Si(OEt)4 adsorbed on bare GaN(10-10), non-dissociative adsorption, θ = 0.55 nm⁻² / r2SCAN+rVV10 (remark: not checked against measurements; partly dissociated, with a bond stretched by over 18%) / electronic adsorption energy ΔE_ads, exothermic negative -3.61 eV
RhCl(CO)2 adsorbed on Si-terminated MnP-type RhSi(011) (axes b < a < c) precovered with 12.6 H per nm², 1.58 nm² cell / rev-vdW-DF2 (remark: this method missed its lab check on clean surfaces; the layer rearranges into a higher form than its reference, and a lower one may exist; it may split as it lands) / adsorbate binding energy (negative = attractive) -2.40 eV / change in E_ads with respect to the pristine surface (positive = less strongly bound) 1.12 eV
acetic acid adsorbed on bare NiO(100), coverage 0.73 per nm², intact / HSE06-D3//r2SCAN+rVV10 (remark: not checked against measurements; no Hubbard U; at best metastable, as a reacted form is lower in r2SCAN+rVV10) / electronic adsorption energy ΔE_ads, exothermic negative -1.17 eV
Al(C2H5)3 adsorbate on gamma-TiAl(110) (Al termination) precovered with I at 6.6 nm⁻², slab cell with a surface area of 1.37 nm² / optB88-vdW//rev-vdW-DF2 (remark: the same calculation in rev-vdW-DF2 missed its lab check on clean surfaces; the surface itself rearranges; may include a further rebuilding of the surface) / adsorbate binding energy (negative = attractive) -0.93 eV